Calculated properties

When a neutral vacancy on the palladium sublattice (VPd) in PdIn2 (I4/mcm, #140) (24-atom cell) is calculated with GAM, the electronic density of states near the Fermi level (within about 0.4 eV) is 0.437 states/eV per atom.
When a gallium substitutional on boron (GaB) in YRh2NiB (P2/m, #10) (1 in 6) is calculated with SOGGA, the electronic density of states near the Fermi level (within about 0.4 eV) is 0.193 states/eV per atom.
When a magnesium substitutional on indium (MgIn) in CuIn2Bi2 (C2/c, #15) (1 in 12) is calculated with SOGGA, the electronic density of states near the Fermi level (within about 0.4 eV) is 0.390 states/eV per atom.
When a neutral vacancy on the tantalum sublattice (VTa) in TaPd (P4/mmm, #123) (32-atom cell) is calculated with DFT-PBEsol, the electronic density of states near the Fermi level (within about 0.4 eV) is 0.760 states/eV per atom.
We ran r²SCAN+SOC on a neutral indium-on-calcium antisite (InCa) in Ca2Au3InAl4 (P-4m2, #115) (30-atom cell) and found that its electronic density of states near the Fermi level (within about 0.4 eV) is 0.389 states/eV per atom.
When a neutral vacancy on the iridium sublattice (VIr) (next to 3 Ca and 6 Sn) in CaIrSn (P31m, #157) (27-atom cell) is calculated with rev-vdW-DF2, the electronic density of states near the Fermi level (within about 0.4 eV) is 0.572 states/eV per atom.
When a neutral Zr-on-Pd antisite in ZrPdIn5 (P4/mmm) (28-atom cell) is calculated with DFT-HSE06, the electronic density of states near the Fermi level (within about 0.4 eV) is 0.397 states/eV per atom.
When a neutral Si vacancy (site 11 of 15) in SnSi15 (P3m1) (64-atom cell) is calculated with MS-PBEl, the electronic density of states near the Fermi level (within about 0.4 eV) is 0.085 states/eV per atom.
When TaWMo2Se8 (P-6m2) is calculated with DFT-PBEsol, the electronic density of states near the Fermi level (within about 0.4 eV) is 0.209 states/eV per atom.
When a neutral vacancy on the gold sublattice (VAu) in AuCuSi (F-43m, #216) (24-atom cell) is calculated with vdW-DF2 (remark: doubtful: the cell's symmetry or starting geometry may have kept it from a lower structure), the electronic density of states near the Fermi level (within about 0.4 eV) is 0.382 states/eV per atom.
When In12GaSn3 (P4/mmm, #123) is calculated with r²SCAN+SOC (remark: doubtful), the electronic density of states near the Fermi level (within about 0.4 eV) is 0.484 states/eV per atom.
When Co14AuNi12 (I4/mmm, #139) is calculated with DFT-PBEsol, the electronic density of states near the Fermi level (within about 0.4 eV) is 1.078 states/eV per atom, the spin polarisation near the Fermi level is -61.32 % and the largest local spin magnetic moment μ_spin is 1.703 μ_B.
When a neutral lanthanum-on-aluminum antisite (LaAl) in LaScAl2 (Fm-3m, #225) (64-atom cell) is calculated with DFT-r2SCAN, the electronic density of states near the Fermi level (within about 0.4 eV) is 0.495 states/eV per atom.
When a neutral iridium-on-zinc antisite (IrZn) (next to 10 Zn) in LaIrZn11 (P-1, #2) (26-atom cell) is calculated with DFT-PBEsol, the electronic density of states near the Fermi level (within about 0.4 eV) is 0.403 states/eV per atom.
We ran DFT-HSE06 on a neutral nickel-on-silver antisite (NiAg) in NiAgIn4 (P4/mmm, #123) (24-atom cell) and found that its electronic density of states near the Fermi level (within about 0.4 eV) is 0.343 states/eV per atom.
When a neutral tin-on-lead antisite (SnPb) (site 5 of 5) in Pb5SnS5Te (P3m1, #156) (36-atom cell) is calculated with rVV10, the electronic density of states near the Fermi level (within about 0.4 eV) is 0.054 states/eV per atom.
We ran DFT-r2SCAN on a vanadium substitutional on titanium (11-fold site) in Ti2Si3 (Fmmm, #69) (1 in 12) and found that its electronic density of states near the Fermi level (within about 0.4 eV) is 0.377 states/eV per atom.
When Ba2ScPbO6 (Fm-3m, #225) is calculated with HSEsol, the electronic density of states near the Fermi level (within about 0.4 eV) is 0.637 states/eV per atom.
We ran DFT-HSE06 on a neutral vacancy on the platinum sublattice (v(Pt)) (site 1 of 5) in VPt14Zn (P4/mmm, #123) (32-atom cell) and found that its electronic density of states near the Fermi level (within about 0.4 eV) is 0.772 states/eV per atom.
We ran DFT-HSE06 on a selenium substitutional on nitrogen (SeN) in Hf5BN4 (I4/m, #87) (1 in 12) and found that its electronic density of states near the Fermi level (within about 0.4 eV) is 0.218 states/eV per atom.
We ran DFT-HSE06 on an aluminum substitutional on germanium (AlGe) (next to 6 Fe and 3 Mn) in MnFeGe (P31m, #157) (1 in 9) (remark: doubtful: it relaxed to a cell whose proportions differ from the given one's by over 8%) and found that its electronic density of states near the Fermi level (within about 0.4 eV) is 0.335 states/eV per atom, its spin polarisation near the Fermi level is -8.69 %, its total magnetization of the cell is 57.6 μ_B and its largest local spin magnetic moment μ_spin is 4.030 μ_B.
We ran DFT-r2SCAN on a neutral iron-on-vanadium antisite (Fe(V)) in V2FePt6 (P-62m, #189) (27-atom cell) (remark: not the ground state; doubtful) and found that its electronic density of states near the Fermi level (within about 0.4 eV) is 0.697 states/eV per atom, its spin polarisation near the Fermi level is -21.35 %, its total magnetization of the cell is 10.11 μ_B and its largest local spin magnetic moment μ_spin is 3.224 μ_B.
When a neutral vacancy on the calcium sublattice (VCa) (next to 2 Al, 6 Ca and 6 Mg) in Ca6Mg5Al (C2/m, #12) (24-atom cell) is calculated with DFT-r2SCAN, the electronic density of states near the Fermi level (within about 0.4 eV) is 0.700 states/eV per atom.
When Nb3WAl2C2 (P3m1, #156) is calculated with DFT-r2SCAN, the electronic density of states near the Fermi level (within about 0.4 eV) is 0.356 states/eV per atom.